First-principles data

KSi2As2 (C2/m) by r2SCAN meta-GGA → bulk modulus 43 GPa
Ba2NF (R-3m) by r2SCAN meta-GGA → energy of formation -1.97 eV per atom
CaAl2Te4 (I-4) by HSEsol → calculated band gap 3.01 eV
Li2SnN2 (P-3m1) by DD-RSH-CAM with spin-orbit coupling → calculated excess of the least direct gap over the band gap by DD-RSH-CAM 0.27 eV